Simulation summary

Calculations on PdAuAg (I4mm) with EAM (force field) yield a volume of 16.1 Å³ per atom.
Calculations on BaSrTa2N2Se4 (I4mm) with DFT-PBEsol yield a density of states within about 0.2 eV of the Fermi level of 0.180 states/eV per atom.
With hybrid DFT (HSE06), we obtain for ordered Hf0.2Zr0.8Se2 (P-3m1) (uniaxial [11-20] strain of +1%) a calculated band gap of 0.98 eV.
Calculations on VSeTe (C2/m) with BEEF-vdW yield a calculated band gap of 0.00 eV.
With hybrid DFT (HSE06), we obtain for stannite Ag2ZnSnS4 a formation energy of -0.49 eV per atom.
Calculations on NiNbP2 (P63/mmc) with DFT-PBEsol yield a formation energy of -0.85 eV per atom.
With r²SCAN+SOC, we obtain for InBiO2 (P6_3/mmc) ((11-20)-plane biaxial strain: -2.4%) a volume of 16.4 Å³ per atom.
With hybrid DFT (HSE06), we obtain for ordered TiS1.75Te0.25 (R3m) a calculated smallest direct gap of 0.436 eV, a shear modulus (Hill average) of 30.41 GPa, a Young's modulus (Hill average) of 75.42 GPa, an elastic constant C11 of 85.40 GPa, an elastic constant C12 of 27.33 GPa and an elastic constant C13 of 26.62 GPa.